According to r2SCAN+rVV10, RaAtBr (space group Pnma) has a quadrupole coupling size (Br) of 21.2 MHz and a highest NQR line (Br) of 10.6 MHz.
According to r2SCAN, LaRu2GeC (space group Cmcm) has a quadrupole coupling size (Ru) of 67.3 MHz, a highest NQR line (Ru) of 18.9 MHz, a field gradient Vzz (Ge) of 2.49 ×10²¹ V/m², a field gradient's asymmetry (Ge) of 0.47, a quadrupole coupling size (Ge) of 11.8 MHz and a highest NQR line (Ge) of 1.93 MHz.